Computed values

[HSE06] orthorhombic GaOF [Pnma, #62]: computed band gap = 5.07 eV
[r2SCAN+rVV10, averaged at 300 K] trigonal Bi2Mn2Te5 [P-3m1, #164]: mean hole mass = 0.58 mₑ
[HSE06] tetragonal Cu3Cl4 [I-42m, #121]: computed band gap = 0.00 eV
[r2SCAN] tetragonal MoReO6 [P4/mmm, #123]: width of the clear window above the lowest plasmon = 0.57 eV, width of the hyperbolic range of photon energy = 0.00 eV, chroma C* = 25, lightness L* = 47, redness a* = -11, yellowness b* = -22
[r2SCAN] monoclinic TlI3 [C2/m, #12] (remark: without LO-TO splitting): highest zone-center phonon frequency = 120 cm-1
[r2SCAN] hexagonal La2O3 [P-3m1]: density = 6.58 g/cm³, energy above competing phases = -448 meV/atom, cohesive energy = 6.96 eV/atom; vs lab value: density 6.51 g/cm³ (theoretical full density), cohesive energy 7.0141 eV per atom (0 K)
[anisotropic Eliashberg theory in PBEsol] A15 Mo3Ge: superconducting temperature by anisotropic Eliashberg theory = 1.1 K; vs lab value: superconducting temperature 1.43 K (A15)
[r2SCAN, averaged at 300 K] BaO [Cmcm]: mean hole mass = 2.00 mₑ